Simulation summary

an adlayer of NO on Al/Ni-terminated NiAl(110), 0.94 nm² cell by r2SCAN+rVV10//rev-vdW-DF2 (remark: not checked against measurements; the surface itself rearranges) -> coverage-averaged adsorption energy at 8.5/nm², per adsorbate, negative when stable -1.78 eV
an adlayer of AlCl on Rh(111), 1.01 nm² cell by rev-vdW-DF2 (remark: not checked against measurements; lies above a mixture of thinner and denser layers in rev-vdW-DF2) -> coverage-averaged adsorption energy at 3.0/nm², per adsorbate, negative when stable -3.41 eV, coverage-averaged adsorption energy at 4.0/nm², per adsorbate, negative when stable -3.44 eV, coverage-averaged adsorption energy at 5.0/nm², per adsorbate, negative when stable -3.44 eV, coverage-averaged adsorption energy at 7.0/nm², per adsorbate, negative when stable -3.56 eV
adsorbed layer of NO on Si-terminated Mo₅Si₃(110), surface cell area 1.01 nm² by rev-vdW-DF2 (remark: not checked against measurements; the surface itself rearranges) -> coverage-averaged adsorption energy at 9.9/nm², per adsorbate, negative when stable -1.97 eV, coverage-averaged adsorption energy at 10.9/nm², per adsorbate, negative when stable -1.92 eV
COD overlayer on Pt(111), 1.29 nm² cell, cod: 1,5-cyclooctadiene by rev-vdW-DF2 (remark: not checked against measurements; a forced packing, past saturation) -> coverage-averaged adsorption energy at 3.9/nm², per adsorbate, negative when stable -1.18 eV, coverage-averaged adsorption energy at 4.7/nm², per adsorbate, negative when stable 0.38 eV
CH₃ adlayer on the W(110) surface, surface cell area 1.14 nm² by RPBE//rev-vdW-DF2 -> coverage-averaged adsorption energy at 12.3/nm², per adsorbate, negative when stable -0.98 eV
PF₃ adlayer on the Ir(111) surface, surface cell area 1.03 nm² by RPBE//rev-vdW-DF2 -> coverage-averaged adsorption energy at 1.0/nm², per adsorbate, negative when stable -1.33 eV, coverage-averaged adsorption energy at 1.9/nm², per adsorbate, negative when stable -1.32 eV, coverage-averaged adsorption energy at 2.9/nm², per adsorbate, negative when stable -1.31 eV, coverage-averaged adsorption energy at 3.9/nm², per adsorbate, negative when stable -1.33 eV, coverage-averaged adsorption energy at 4.8/nm², per adsorbate, negative when stable -0.95 eV, coverage-averaged adsorption energy at 5.8/nm², per adsorbate, negative when stable -0.60 eV
layer of CO adsorbed on the silicon-terminated (210) face of TiSi (indexed with b < c < a), surface cell area 0.97 nm² by rev-vdW-DF2 (remark: not checked against measurements) -> coverage-averaged adsorption energy at 1.0/nm², per adsorbate, negative when stable -1.41 eV, coverage-averaged adsorption energy at 2.1/nm², per adsorbate, negative when stable -1.43 eV, coverage-averaged adsorption energy at 4.1/nm², per adsorbate, negative when stable -1.36 eV, coverage-averaged adsorption energy at 6.2/nm², per adsorbate, negative when stable -1.33 eV, coverage-averaged adsorption energy at 8.2/nm², per adsorbate, negative when stable -1.31 eV, coverage-averaged adsorption energy at 9.2/nm², per adsorbate, negative when stable -1.24 eV
adsorbate layer of CO on Si-terminated RhSi(011) with the MnP structure (axes c > a > b), surface cell area 1.58 nm² by RPBE//rev-vdW-DF2 (remark: not checked against measurements; at best metastable in rev-vdW-DF2) -> coverage-averaged adsorption energy at 12.6/nm², per adsorbate, negative when stable -0.17 eV
NO* on Al/Rh-terminated RhAl(110), surface cell area 1.01 nm² by r2SCAN+rVV10//rev-vdW-DF2 (remark: not checked against measurements; at best metastable in rev-vdW-DF2; lies above a mixture of thinner and denser layers in rev-vdW-DF2) -> coverage-averaged adsorption energy at 12.9/nm², per adsorbate, negative when stable -1.27 eV
NH₃/IrSi(011), Si-terminated (axes b < a < c), surface cell area 1.57 nm² by rev-vdW-DF2 (remark: not checked against measurements; the program warned about an electronic state) -> coverage-averaged adsorption energy at 5.1/nm², per adsorbate, negative when stable -0.78 eV
PF₃/PtSi(011), Si-terminated (axes b < a < c), surface cell area 1.58 nm² by rev-vdW-DF2 (remark: not checked against measurements) -> coverage-averaged adsorption energy at 0.6/nm², per adsorbate, negative when stable -0.45 eV, coverage-averaged adsorption energy at 5.1/nm², per adsorbate, negative when stable -0.55 eV
CO adlayer on the Mo(111) surface, surface cell area 1.2 nm² by optB88-vdW//rev-vdW-DF2 -> coverage-averaged adsorption energy at 14.1/nm², per adsorbate, negative when stable -1.49 eV
CO adlayer on the Co(0001) surface, surface cell area 0.85 nm² by optB88-vdW//rev-vdW-DF2 (remark: not checked against measurements) -> coverage-averaged adsorption energy at 14.1/nm², per adsorbate, negative when stable -1.45 eV
Al-terminated γ-TiAl(110) bearing a C₆H₆ adlayer, surface cell area 1.83 nm² by RPBE//rev-vdW-DF2 (remark: not checked against measurements) -> coverage-averaged adsorption energy at 0.5/nm², per adsorbate, negative when stable 0.19 eV, coverage-averaged adsorption energy at 1.1/nm², per adsorbate, negative when stable 0.21 eV, coverage-averaged adsorption energy at 1.6/nm², per adsorbate, negative when stable 0.22 eV, coverage-averaged adsorption energy at 2.2/nm², per adsorbate, negative when stable 0.23 eV, coverage-averaged adsorption energy at 2.7/nm², per adsorbate, negative when stable 0.21 eV
CO adlayer on the Ni(111) surface, surface cell area 0.85 nm² by r2SCAN+rVV10//rev-vdW-DF2 (remark: not checked against measurements; lies above a mixture of thinner and denser layers in rev-vdW-DF2) -> coverage-averaged adsorption energy at 10.6/nm², per adsorbate, negative when stable -1.95 eV
AlCl* on Al/Co-terminated CoAl(110), surface cell area 0.91 nm² by RPBE//rev-vdW-DF2 (remark: not checked against measurements) -> coverage-averaged adsorption energy at 1.1/nm², per adsorbate, negative when stable -2.64 eV, coverage-averaged adsorption energy at 6.6/nm², per adsorbate, negative when stable -2.55 eV, coverage-averaged adsorption energy at 7.7/nm², per adsorbate, negative when stable -2.51 eV, coverage-averaged adsorption energy at 8.8/nm², per adsorbate, negative when stable -2.37 eV, coverage-averaged adsorption energy at 9.9/nm², per adsorbate, negative when stable -2.08 eV
an adlayer of PF3 on Si-terminated NiSi2(111), 1.15 nm² cell by RPBE//rev-vdW-DF2 (remark: not checked against measurements; at best metastable in rev-vdW-DF2) -> coverage-averaged adsorption energy at 0.9/nm², per adsorbate, negative when stable 0.41 eV
adsorbed NO layer on Si-terminated h-MoSi₂(101̄1), surface cell area 1.07 nm² by RPBE//rev-vdW-DF2 (remark: not checked against measurements; the surface itself rearranges; at best metastable in rev-vdW-DF2) -> coverage-averaged adsorption energy at 4.7/nm², per adsorbate, negative when stable -1.45 eV, coverage-averaged adsorption energy at 6.6/nm², per adsorbate, negative when stable -1.23 eV, coverage-averaged adsorption energy at 7.5/nm², per adsorbate, negative when stable -1.14 eV, coverage-averaged adsorption energy at 9.4/nm², per adsorbate, negative when stable -1.01 eV
adlayer of N(CH3)3 on Al-terminated D023-ZrAl3(110), surface cell area 1.47 nm² by rev-vdW-DF2 (remark: not checked against measurements) -> coverage-averaged adsorption energy at 0.7/nm², per adsorbate, negative when stable -1.15 eV, coverage-averaged adsorption energy at 1.4/nm², per adsorbate, negative when stable -1.09 eV, coverage-averaged adsorption energy at 2.0/nm², per adsorbate, negative when stable -1.02 eV, coverage-averaged adsorption energy at 2.7/nm², per adsorbate, negative when stable -0.95 eV
CO(ads) layer on ScSi(010) (Sc/Si-term., c < a < b), surface cell area 1.16 nm² by RPBE//rev-vdW-DF2 (remark: not checked against measurements) -> coverage-averaged adsorption energy at 0.9/nm², per adsorbate, negative when stable -1.16 eV, coverage-averaged adsorption energy at 3.4/nm², per adsorbate, negative when stable -1.14 eV, coverage-averaged adsorption energy at 4.3/nm², per adsorbate, negative when stable -1.02 eV, coverage-averaged adsorption energy at 5.2/nm², per adsorbate, negative when stable -0.94 eV, coverage-averaged adsorption energy at 6.9/nm², per adsorbate, negative when stable -0.79 eV, coverage-averaged adsorption energy at 8.6/nm², per adsorbate, negative when stable -0.65 eV
adsorbed layer of C₆H₆ on Si-terminated Mo₃Si(110), surface cell area 2.03 nm² by RPBE//rev-vdW-DF2 (remark: not checked against measurements) -> coverage-averaged adsorption energy at 0.5/nm², per adsorbate, negative when stable 0.25 eV, coverage-averaged adsorption energy at 1.0/nm², per adsorbate, negative when stable 0.25 eV, coverage-averaged adsorption energy at 1.5/nm², per adsorbate, negative when stable 0.26 eV, coverage-averaged adsorption energy at 2.0/nm², per adsorbate, negative when stable 0.27 eV, coverage-averaged adsorption energy at 2.5/nm², per adsorbate, negative when stable 0.24 eV, coverage-averaged adsorption energy at 3.0/nm², per adsorbate, negative when stable 0.27 eV
CO adlayer on the Ru(101̄5) surface, surface cell area 1.35 nm² by rev-vdW-DF2 -> coverage-averaged adsorption energy at 15.5/nm², per adsorbate, negative when stable -1.50 eV
an adlayer of NO on Hf/N-terminated HfN(100), 1.03 nm² cell by RPBE//rev-vdW-DF2 (remark: not checked against measurements; the surface itself rearranges; the program warned about an electronic state; may be far too high, as forms that rebuild the surface were set aside) -> coverage-averaged adsorption energy at 8.8/nm², per adsorbate, negative when stable -1.57 eV
an adlayer of NO on Al-terminated Al3Ta(110), 1.4 nm² cell by r2SCAN+rVV10//rev-vdW-DF2 (remark: not checked against measurements; the surface itself rearranges; at best metastable in rev-vdW-DF2) -> coverage-averaged adsorption energy at 5.7/nm², per adsorbate, negative when stable -2.44 eV